RPBE on r2SCAN geometries run on amorphous Ti35Al15N50 with one Ti atom replaced by Ga, mean over sites (remark: not checked against measurements; a learned potential made the glass; some hops don't start from their lowest state; only 1 site gave a value; sites were chosen for an easy hop of the host's atom) finished: solute–vacancy binding energy for an adjacent Ti vacancy (positive = attraction) = 0.11 eV, E_a(vacancy hop) − E_a(Ti self-hop), from barrier difference minus vacancy binding = -0.43 eV
RPBE on r2SCAN geometries run on amorphous Ti47N33O20 with one Ti atom replaced by Sb, mean over sites (remark: not checked against measurements; a learned potential made the glass; some hops differ from the host atom's; only 2 sites gave a value; sites were chosen for an easy hop of the host's atom) finished: solute–vacancy binding energy for an adjacent Ti vacancy (positive = attraction) = 0.74 eV
PBEsol on r2SCAN geometries run on P on Ti's site in amorphous Ti42Si8N50, mean over sites (remark: not checked against measurements; a learned potential made the glass; some hops differ from the host atom's; sites were chosen for an easy hop of the host's atom) finished: solute–vacancy binding energy for an adjacent Ti vacancy (positive = attraction) = 0.93 eV